Simulation summary

According to r²SCAN, sulfur substituting for nickel at the Σ3 (111)[11̄0] symmetric tilt grain boundary in fluorite NiSi₂ (most stable site, one solute atom per 0.88 nm²) has a solute-to-nearest-Ni distance for the S solute of 2.28 Å, a solute-to-nearest-Si distance for the S solute of 2.42 Å, a QTAIM charge of the S solute of -1.02 e and a Voronoi volume of the S solute of 17.4 Å3.
According to r²SCAN, NiSi (MnP-type), (110) twin boundary, S on Si site (most stable site, one solute atom per 0.68 nm²) has a solute-to-nearest-Ni distance for the S solute of 2.22 Å, a solute-to-nearest-Si distance for the S solute of 2.66 Å, a QTAIM charge of the S solute of -0.69 e and a Voronoi volume of the S solute of 12.8 Å3.
At the r²SCAN level, sulfur atom replacing nickel at the Σ3 [11̄0](111) symmetric tilt grain boundary in NiAl of CsCl type (most stable site, one solute atom per 0.57 nm²) shows a solute-to-nearest-Ni distance for the S solute of 2.10 Å, a solute-to-nearest-Al distance for the S solute of 2.45 Å, a QTAIM charge of the S solute of -1.63 e and a Voronoi volume of the S solute of 13.7 Å3.
At the r²SCAN level, S substituting for Ni at the coincidence interface of NiAl(110) with Ta-terminated WC-type TaN(0001) (most stable site, one solute atom per 1.51 nm², matched at 13:20 surface cells, rotated by 16.1°, TaN strained by 1.5% and -0.6%) (remark: an idealized interface, with no sites tried inside the TaN) shows a solute-to-nearest-Ni distance for the S solute of 2.16 Å, a solute-to-nearest-Al distance for the S solute of 2.28 Å, a solute-to-nearest-Ta distance for the S solute of 2.36 Å, a QTAIM charge of the S solute of -1.57 e and a Voronoi volume of the S solute of 13.6 Å3.
At the r²SCAN level, S substituting for Si at the metastable form of the coincidence interface of Si-terminated NiSi2(111) with N-terminated TiN(111) (most stable site, one solute atom per 0.88 nm², matched at 7:12 surface cells, rotated by 10.9°, TiN strained by -2.8% and -2.8%) (remark: an idealized interface, with no sites tried inside the TiN; the clean interface may be only metastable) shows a solute-to-nearest-Ni distance for the S solute of 2.20 Å, a solute-to-nearest-Si distance for the S solute of 2.39 Å, a solute-to-nearest-N distance for the S solute of 2.95 Å, a QTAIM charge of the S solute of -0.85 e and a Voronoi volume of the S solute of 13.8 Å3.